First-principles data

HSE06 run on N_O with an additional F near the a-SiO2/a-InGaZnO4 interface, model 2, in the amorphous InGaZnO4, 1.5 Å away from interface 1 (remark: one site in one model; includes a wider rearrangement of the stack; this method missed its lab check) finished: trap energy E_T − E_V for the +2/0 transition, with respect to the a-InGaZnO4 valence band = 1.52 eV